First-principles data

Within ωB97M-V//ωB97X-D3(BJ), the gas-phase dissociative electron attachment e⁻ + NbMe5 → NbMe4 + CH3⁻ (remark: not checked against measurements) is found to have an E$_{th}$ (thermochemical, 0 K) of 1.80 eV.

Within CCSD(T)//ωB97X-D3(BJ), the gas-phase dissociative electron attachment e⁻ + TeCl(NMe2) → TeCl⁻ + NMe2 (remark: not checked against measurements) is found to have an E$_{th}$ (thermochemical, 0 K) of -0.29 eV.

SeOF$_3$⁻ formation by electron attachment to gas-phase SeOF$_4$ with loss of a neutral fluorine atom was studied in r2SCAN-D4//ωB97X-D3(BJ) (remark: not checked against measurements), where its E$_{th}$ (thermochemical, 0 K) equals -1.93 eV.

the gas-phase dissociative ionization e⁻ + PH2Ph → PHPh + H⁺ + 2 e⁻ was studied in PBE0-D3(BJ)//ωB97X-D3(BJ) (remark: not checked against measurements), where its E$_{th}$ (thermochemical, 0 K) equals 16.73 eV.

Within PBE0-D3(BJ)//ωB97X-D3(BJ), the gas-phase dissociative ionization e⁻ + V(OiPr)2 → V(OiPr)⁺ + OiPr + 2 e⁻ (remark: not checked against measurements) is found to have an E$_{th}$ (thermochemical, 0 K) of 11.03 eV.

the gas-phase dissociative ionization e⁻ + GeH2Et → GeH2 + C2H5⁺ + 2 e⁻ was studied in PBE0-D3(BJ)//ωB97X-D3(BJ) (remark: not checked against measurements), where its E$_{th}$ (thermochemical, 0 K) equals 10.21 eV.

Within CCSD(T)//ωB97X-D3(BJ), the gas-phase EI fragmentation BCl$_2$I + e⁻ → [BClI]⁺ + Cl + 2e⁻ (remark: not checked against measurements) is found to have an E$_{th}$ (thermochemical, 0 K) of 11.97 eV.

Within ωB97M-V//ωB97X-D3(BJ), the gas-phase dissociative electron attachment e⁻ + AcOtBu → tBu + OAc⁻ (parent molecule: tert-butyl acetate) (remark: not checked against measurements) is found to have an E$_{th}$ (thermochemical, 0 K) of 0.57 eV.

Within PBE0-D3(BJ)//ωB97X-D3(BJ), the ionizing collision of an electron with a free CF$_3$CF$_2$CH$_3$ molecule producing CH$_3$CFCF$_3$ + F⁺ + 2e (parent molecule: 1,1,1,2,2-pentafluoropropane) is found to have an E$_{th}$ (thermochemical, 0 K) of 22.32 eV.

Within r2SCAN-D4//ωB97X-D3(BJ), dissociative electron attachment to gas-phase P(SH)$_2$ producing P(SH)⁻ and SH (remark: not checked against measurements) is found to have an E$_{th}$ (thermochemical, 0 K) of 1.46 eV.

the gas-phase dissociative electron attachment e⁻ + dmae → CH2NMe2⁻ + HCHO (parent molecule: 2-dimethylaminoethoxyl radical) was studied in CCSD(T)//ωB97X-D3(BJ) (remark: not checked against measurements), where its E$_{th}$ (thermochemical, 0 K) equals 0.34 eV.

Within r2SCAN-D4//ωB97X-D3(BJ), the gas-phase ion-pair formation e⁻ + AlMe2(vinyl) → AlMe2⁺ + C2H3⁻ + e⁻ (remark: not checked against measurements) is found to have an E$_{th}$ (thermochemical, 0 K) of 9.42 eV.